According to DFT-r2SCAN, Ca<sub>3</sub>Ni<sub>6</sub>Zn<sub>2</sub> (Im-3m, #229) has an absorption cross section per unit volume of a small sphere in water from 400 to 700 nm of 17 μm²/μm³ and an absorption cross section per unit volume of a small sphere in water from 700 to 1350 nm of 5.2 μm²/μm³.

At the DFT-r2SCAN level, La<sub>7</sub>Rh<sub>3</sub> (P6<sub>3</sub>mc, #186) shows an absorption cross section per unit volume of a small sphere in water from 400 to 700 nm of 18 μm²/μm³ and an absorption cross section per unit volume of a small sphere in water from 700 to 1350 nm of 4.7 μm²/μm³.

At the r2SCAN+rVV10 level, LaMgInBi3 (P21/m) shows an absorption cross section per unit volume of a small sphere in water from 400 to 700 nm of 10 μm²/μm³ and an absorption cross section per unit volume of a small sphere in water from 700 to 1350 nm of 4.1 μm²/μm³.

At the DFT-r2SCAN level, TiZn<sub>3</sub> (P6<sub>3</sub>/mmc, #194) shows an absorption cross section per unit volume of a small sphere in water from 400 to 700 nm of 17 μm²/μm³ and an absorption cross section per unit volume of a small sphere in water from 700 to 1350 nm of 5.3 μm²/μm³.

According to DFT-r2SCAN, IrNb<sub>3</sub>Te<sub>6</sub> (P6<sub>3</sub>22, #182) has an absorption cross section per unit volume of a small sphere in water from 400 to 700 nm of 11 μm²/μm³ and an absorption cross section per unit volume of a small sphere in water from 700 to 1350 nm of 4.4 μm²/μm³.

According to DFT-r2SCAN, SrPd3Ag2 (P6/mmm) has an absorption cross section per unit volume of a small sphere in water from 400 to 700 nm of 21 μm²/μm³ and an absorption cross section per unit volume of a small sphere in water from 700 to 1350 nm of 5.0 μm²/μm³.

According to DFT-r2SCAN, SrPdPtP (Imm2) has an absorption cross section per unit volume of a small sphere in water from 400 to 700 nm of 17 μm²/μm³ and an absorption cross section per unit volume of a small sphere in water from 700 to 1350 nm of 9.3 μm²/μm³.

At the DFT-r2SCAN level, Mg<sub>2</sub>ZnGa<sub>5</sub> (Pbam, #55) shows an absorption cross section per unit volume of a small sphere in water from 400 to 700 nm of 4.2 μm²/μm³ and an absorption cross section per unit volume of a small sphere in water from 700 to 1350 nm of 1.0 μm²/μm³.

At the DFT-r2SCAN level, LaZr<sub>5</sub> (P-6m2, #187) shows an absorption cross section per unit volume of a small sphere in water from 400 to 700 nm of 12 μm²/μm³ and an absorption cross section per unit volume of a small sphere in water from 700 to 1350 nm of 3.3 μm²/μm³.

At the DFT-r2SCAN level, NiAu2Zn4 (I4/mmm) shows an absorption cross section per unit volume of a small sphere in water from 400 to 700 nm of 26 μm²/μm³ and an absorption cross section per unit volume of a small sphere in water from 700 to 1350 nm of 2.5 μm²/μm³.

At the DFT-r2SCAN level, Pd<sub>5</sub>Pt<sub>6</sub>Bi (Immm, #71) shows an absorption cross section per unit volume of a small sphere in water from 400 to 700 nm of 14 μm²/μm³ and an absorption cross section per unit volume of a small sphere in water from 700 to 1350 nm of 3.0 μm²/μm³.

According to DFT-r2SCAN, TaNb<sub>2</sub>Pd<sub>8</sub> (C2/m, #12) has an absorption cross section per unit volume of a small sphere in water from 400 to 700 nm of 9.2 μm²/μm³ and an absorption cross section per unit volume of a small sphere in water from 700 to 1350 nm of 4.1 μm²/μm³.

At the DFT-r2SCAN level, Y<sub>3</sub>MgIr<sub>2</sub>PtZn<sub>2</sub> (Amm2, #38) shows an absorption cross section per unit volume of a small sphere in water from 400 to 700 nm of 16 μm²/μm³ and an absorption cross section per unit volume of a small sphere in water from 700 to 1350 nm of 4.3 μm²/μm³.

According to DFT-r2SCAN, La2Rh3Bi2 (I213) has an absorption cross section per unit volume of a small sphere in water from 400 to 700 nm of 15 μm²/μm³ and an absorption cross section per unit volume of a small sphere in water from 700 to 1350 nm of 6.3 μm²/μm³.

According to DFT-r2SCAN, YRh<sub>7</sub> (Fm-3m, #225) has an absorption cross section per unit volume of a small sphere in water from 400 to 700 nm of 10 μm²/μm³ and an absorption cross section per unit volume of a small sphere in water from 700 to 1350 nm of 1.8 μm²/μm³.

According to DFT-r2SCAN, CoNiPd (I4mm, #107) has an absorption cross section per unit volume of a small sphere in water from 400 to 700 nm of 15 μm²/μm³ and an absorption cross section per unit volume of a small sphere in water from 700 to 1350 nm of 3.0 μm²/μm³.

According to r2SCAN+rVV10, Sc3ZrSb4 (Cmmm) has an absorption cross section per unit volume of a small sphere in water from 400 to 700 nm of 13 μm²/μm³ and an absorption cross section per unit volume of a small sphere in water from 700 to 1350 nm of 6.1 μm²/μm³.

At the DFT-r2SCAN level, Sc<sub>2</sub>Ru<sub>5</sub>InSi<sub>2</sub> (P4/mbm, #127) shows an absorption cross section per unit volume of a small sphere in water from 400 to 700 nm of 10 μm²/μm³ and an absorption cross section per unit volume of a small sphere in water from 700 to 1350 nm of 6.9 μm²/μm³.

At the DFT-r2SCAN level, La<sub>2</sub>Ag<sub>2</sub>In<sub>3</sub> (C2/m, #12) shows an absorption cross section per unit volume of a small sphere in water from 400 to 700 nm of 19 μm²/μm³ and an absorption cross section per unit volume of a small sphere in water from 700 to 1350 nm of 5.3 μm²/μm³.

At the r2SCAN+rVV10 level, AgTa2S4 (P3m1) shows an absorption cross section per unit volume of a small sphere in water from 400 to 700 nm of 5.9 μm²/μm³ and an absorption cross section per unit volume of a small sphere in water from 700 to 1350 nm of 3.0 μm²/μm³.

At the DFT-r2SCAN level, Hf<sub>4</sub>Se (I-42d, #122) shows an absorption cross section per unit volume of a small sphere in water from 400 to 700 nm of 13 μm²/μm³ and an absorption cross section per unit volume of a small sphere in water from 700 to 1350 nm of 4.0 μm²/μm³.

According to DFT-r2SCAN, Ca<sub>2</sub>Pd<sub>3</sub>CuSi<sub>4</sub> (P-4m2, #115) has an absorption cross section per unit volume of a small sphere in water from 400 to 700 nm of 36 μm²/μm³ and an absorption cross section per unit volume of a small sphere in water from 700 to 1350 nm of 4.4 μm²/μm³.

At the DFT-r2SCAN level, YPd4Zn8 (I4/mmm) shows an absorption cross section per unit volume of a small sphere in water from 400 to 700 nm of 26 μm²/μm³ and an absorption cross section per unit volume of a small sphere in water from 700 to 1350 nm of 3.3 μm²/μm³.

According to DFT-r2SCAN, IrPdCuGa (F-43m) has an absorption cross section per unit volume of a small sphere in water from 400 to 700 nm of 17 μm²/μm³ and an absorption cross section per unit volume of a small sphere in water from 700 to 1350 nm of 5.4 μm²/μm³.